Calculated properties

amorphous In-Ga-Zn oxide (In:Ga:Zn = 4:2:3), Ga atom (bonded to 4 O; 3.21 Å from the defect) at an O vacancy holding one H (charge -1; as H on metal; the missing O was bonded to 1 In, 1 Ga and 2 Zn; nearest metals Ga at 1.7 Å, Zn at 1.9 Å, Zn at 1.9 Å, In at 2.6 Å and Ga at 3.2 Å) by LAK on r2SCAN geometries (remark: such values missed their lab check; a learned potential made the glass; metals trap two of the electrons, and in HSE06 such forms are almost never as stable as charge +1; the sign means little, as η is near 1) -> ⁷¹Ga NMR quadrupolar coupling parameter C_Q 17.2 MHz
non-crystalline In–Ga–Zn oxide with [In]:[Ga]:[Zn] = 1:2:1, Ga atom (neighbours O at 1.93, 1.94, 1.95 and 2.14 Å; H at 1.59 Å; nearest metal Zn at 2.88 Å; 1.59 Å from the defect) at an O vacancy holding one H (charge -1; as H on metal; the missing O was bonded to 1 In, 1 Ga and 1 Zn; nearest metals In at 1.6 Å, Zn at 1.9 Å, Ga at 2.1 Å, Ga at 3.1 Å and Ga at 3.3 Å) by HSE06 on r2SCAN geometries (remark: such values missed their lab check; a learned potential made the glass; it may ionize in a larger cell; metals trap two of the electrons, and in HSE06 such forms are almost never as stable as charge +1; includes a lasting rearrangement of the glass) -> ⁷¹Ga NMR quadrupolar coupling parameter C_Q -12.2 MHz, asymmetry ηQ of the quadrupole coupling tensor 0.74
Ga2O3 in the amorphous state, Ga atom (with a share of the trapped electrons; neighbours O at 1.81, 1.85, 1.87 and 1.94 Å; nearest metal Ga at 2.77 Å; 3.61 Å from the defect) at an O vacancy (charge 0; the missing O was bonded to 3 Ga; nearest metals Ga at 2.1 Å, Ga at 2.1 Å, Ga at 2.3 Å, Ga at 3.0 Å and Ga at 3.2 Å) by DFT (r2SCAN) (remark: such values missed their lab check; a learned potential made the glass) -> ⁷¹Ga NMR quadrupolar coupling parameter C_Q 21.5 MHz, asymmetry ηQ of the quadrupole coupling tensor 0.47
amorphous In-Ga oxide (In:Ga = 1:1), Ga atom (bonded to 5 O at 1.89 to 1.98 Å), defect-free, quenched sample 7 by r2SCAN with semicore states (remark: such values missed their lab check; a learned potential made the glass) -> ⁷¹Ga NMR quadrupolar coupling parameter C_Q 25.8 MHz
Ga-Zn-O in the amorphous phase (Ga:Zn at. ratio 5:1), Ga atom (bonded to 4 O; 3.76 Å from the defect) at an O vacancy with one H 2.1 Å away (charge -1; as H on metal; the missing O was bonded to 3 Ga; the metals nearest to the vacant site are Ga at 1.5 Å, Ga at 1.7 Å, Ga at 2.5 Å, Ga at 3.5 Å and Zn at 3.5 Å) by HSE06 on r2SCAN geometries (remark: such values missed their lab check; a learned potential made the glass; metals trap two of the electrons) -> ⁷¹Ga NMR quadrupolar coupling parameter C_Q 5.9 MHz
Ga-Zn-O in the amorphous phase (Ga:Zn at. ratio 1:1), Ga atom (bonded to 5 O; 3.86 Å from the defect) at an O vacancy (charge 0; the missing O was bonded to 1 Ga and 3 Zn; nearest metals Zn at 1.4 Å, Zn at 1.8 Å, Zn at 2.1 Å, Ga at 2.2 Å and Ga at 3.5 Å) by DFT (r2SCAN) (remark: such values missed their lab check; a learned potential made the glass) -> ⁷¹Ga NMR quadrupolar coupling parameter C_Q -22.0 MHz, asymmetry ηQ of the quadrupole coupling tensor 0.77
In-Ga-O in the amorphous phase (In:Ga at. ratio 1:2), Ga atom (bonded to 4 O; 3.68 Å from the defect) at an O vacancy (charge 0; the missing O was bonded to 1 In and 2 Ga; nearest metals Ga at 1.6 Å, In at 1.7 Å, Ga at 1.9 Å, Ga at 3.0 Å and Ga at 3.4 Å) by LAK on r2SCAN geometries (remark: such values missed their lab check; a learned potential made the glass) -> ⁷¹Ga NMR quadrupolar coupling parameter C_Q 21.0 MHz
amorphous In-Ga-Zn oxide (In:Ga:Zn = 1:4:1), Ga atom (bonded to 5 O at 1.88 to 1.98 Å), defect-free, quenched sample 3 by r2SCAN with semicore states (remark: such values missed their lab check; a learned potential made the glass) -> ⁷¹Ga NMR quadrupolar coupling parameter C_Q -12.0 MHz
Ga-Zn-O in the amorphous phase (Ga:Zn at. ratio 2:1), Ga atom (bonded to 4 O at 1.78 to 1.92 Å), defect-free, quenched sample 4 by LAK on r2SCAN geometries (remark: such values missed their lab check; a learned potential made the glass) -> ⁷¹Ga NMR quadrupolar coupling parameter C_Q 18.2 MHz
amorphous Ga-Zn oxide (Ga:Zn = 1:5), Ga atom (with a share of the trapped electrons; neighbours O at 1.87, 1.87 and 1.89 Å; nearest metal Ga at 2.50 Å; 1.58 Å from the defect) at an O vacancy with one H 2.3 Å away (charge -1; as H on metal; the missing O was bonded to 2 Ga and 1 Zn; the metals nearest to the vacant site are Ga at 1.6 Å, Ga at 1.8 Å, Zn at 2.5 Å, Zn at 2.9 Å and Zn at 3.3 Å) by LAK on r2SCAN geometries (remark: such values missed their lab check; a learned potential made the glass; metals trap two of the electrons, and in HSE06 such forms are almost never as stable as charge +1) -> ⁷¹Ga NMR quadrupolar coupling parameter C_Q -12.9 MHz, asymmetry ηQ of the quadrupole coupling tensor 0.49
non-crystalline In–Ga–Zn oxide with [In]:[Ga]:[Zn] = 1:3:2, Ga atom (bonded to 4 O; 3.37 Å from the defect) at an O vacancy with one H 3.9 Å away (charge -1; as H on metal; the missing O was bonded to 1 Ga and 3 Zn; the metals nearest to the vacant site are Ga at 1.6 Å, Zn at 1.6 Å, Ga at 2.0 Å, Ga at 3.2 Å and Ga at 3.3 Å) by LAK on r2SCAN geometries (remark: such values missed their lab check; a learned potential made the glass; it may ionize in a larger cell; metals trap two of the electrons, and in HSE06 such forms are almost never as stable as charge +1) -> ⁷¹Ga NMR quadrupolar coupling parameter C_Q -11.8 MHz
non-crystalline In–Ga–Zn oxide with [In]:[Ga]:[Zn] = 2:3:1, Ga atom (bonded to 4 O; 3.60 Å from the defect) at an O vacancy (charge 0; the missing O was bonded to 1 In and 2 Ga; nearest metals Ga at 1.6 Å, In at 1.7 Å, Ga at 2.8 Å, Ga at 3.2 Å and Ga at 3.6 Å) by DFT (r2SCAN) (remark: such values missed their lab check; a learned potential made the glass; includes a lasting rearrangement of the glass) -> ⁷¹Ga NMR quadrupolar coupling parameter C_Q -15.4 MHz, asymmetry ηQ of the quadrupole coupling tensor 0.64
amorphous In-Ga oxide (In:Ga = 1:5), Ga atom (bonded to 5 O at 1.88 to 2.14 Å), defect-free, quenched sample 8 by LAK on r2SCAN geometries (remark: such values missed their lab check; a learned potential made the glass) -> ⁷¹Ga NMR quadrupolar coupling parameter C_Q -15.5 MHz
amorphous InGaZnO4 of low density (4.75 g/cm³), Ga atom (bonded to 4 O; 3.30 Å from the defect) at an O vacancy with one H 4.1 Å away (charge +1; as H on metal; the missing O was bonded to 2 Ga and 1 Zn; the metals nearest to the vacant site are Zn at 2.0 Å, Ga at 2.5 Å, Ga at 3.3 Å, In at 3.6 Å and In at 3.7 Å) by HSE06 on r2SCAN geometries (remark: such values missed their lab check; a learned potential made the glass; includes a lasting rearrangement of the glass) -> ⁷¹Ga NMR quadrupolar coupling parameter C_Q 18.8 MHz
amorphous Ga-Zn oxide (Ga:Zn = 1:2), Ga atom (bonded to 4 O; 2.46 Å from the defect) at interstitial H (charge -1; as H on metal; nearest metals Zn at 1.6 Å, Zn at 2.0 Å, Zn at 2.4 Å, Ga at 2.5 Å and Ga at 2.9 Å) by LAK on r2SCAN geometries (remark: such values missed their lab check; a learned potential made the glass; usually not the lowest form at this charge; includes a lasting rearrangement of the glass) -> ⁷¹Ga NMR quadrupolar coupling parameter C_Q 22.7 MHz
amorphous In-Ga-Zn oxide (In:Ga:Zn = 1:3:6), Ga atom (bonded to 4 O; 3.95 Å from the defect) at interstitial H (charge -1; as H on metal; nearest metals Zn at 1.7 Å, Ga at 1.9 Å, Zn at 2.1 Å, Ga at 2.4 Å and Zn at 2.9 Å) by LAK on r2SCAN geometries (remark: such values missed their lab check; a learned potential made the glass; usually not the lowest form at this charge) -> ⁷¹Ga NMR quadrupolar coupling parameter C_Q 16.8 MHz